the second intermediate in the aqueous cleavage of the Ge-N bond of GeF3-NH2 (a cluster model of the oxidised surface of a nitride of Ge) by H3PO4, 3 further explicit waters, etchant at 1 mol/L, associative path; at this point: adduct; B3LYP-D4/C-PCM; Ge-N distance (bond to the leaving group): 1.985 Å